Simulation summary

MnRhZn₂ (No. 225) / r2SCAN / manganese 3d occupation number per atom 5.7 / occupied Mn 3d band center relative to the Fermi level -3.29 eV / rhodium 4d occupation number per atom 8.8 / occupied Rh 4d band center relative to the Fermi level -2.53 eV / zinc 3d occupation number per atom 10 / occupied Zn 3d band center relative to the Fermi level -7.48 eV
B₂CNPd₂Y₂ (No. 99) / r2SCAN / yttrium 4d occupation number per atom 1.6 / occupied Y 4d band center relative to the Fermi level -3.43 eV / palladium 4d occupation number per atom 9.1 / occupied Pd 4d band center relative to the Fermi level -4.14 eV / boron 2p occupation number per atom 2.2 / occupied B 2p band center relative to the Fermi level -4.94 eV
CrFeIr₂ (No. 47) / r2SCAN / chromium 3d occupation number per atom 5.0 / occupied Cr 3d band center relative to the Fermi level -2.36 eV / iron 3d occupation number per atom 6.5 / occupied Fe 3d band center relative to the Fermi level -3.80 eV / iridium 5d occupation number per atom 8.0 / occupied Ir 5d band center relative to the Fermi level -3.50 eV
Mg₃SSe₂ (No. 9) / r2SCAN+rVV10 / selenium 4p occupation number per atom 5.4 / VBM-referenced center of mass of the occupied Se 4p partial DOS -1.23 eV / sulfur 3p occupation number per atom 5.5 / VBM-referenced center of mass of the occupied S 3p partial DOS -1.74 eV
BiO₃Rh (No. 12) / r2SCAN / oxygen 2p occupation number per atom 4.9 / VBM-referenced center of mass of the occupied O 2p partial DOS -4.61 eV
Sc6SbAs2Te3 (C2/m) / r2SCAN / scandium 3d occupation number per atom 1.9 / occupied Sc 3d band center relative to the Fermi level -2.82 eV / antimony 5s occupation number per atom 1.6 / occupied Sb 5s band center relative to the Fermi level -10.02 eV / antimony 5p occupation number per atom 4.0 / occupied Sb 5p band center relative to the Fermi level -3.05 eV
CuGaRhS₄ (No. 91) / r2SCAN / copper 3d occupation number per atom 9.6 / occupied Cu 3d band center relative to the Fermi level -2.26 eV / gallium 4s occupation number per atom 1.0 / occupied Ga 4s band center relative to the Fermi level -7.00 eV / gallium 4p occupation number per atom 1.7 / rhodium 4d occupation number per atom 7.8
GeP₇ (No. 14) / r2SCAN / germanium 4s occupation number per atom 1.8 / VBM-referenced center of mass of the occupied Ge 4s partial DOS -7.27 eV / germanium 4p occupation number per atom 2.2 / VBM-referenced center of mass of the occupied Ge 4p partial DOS -3.41 eV / phosphorus 3p occupation number per atom 3.3 / VBM-referenced center of mass of the occupied P 3p partial DOS -4.55 eV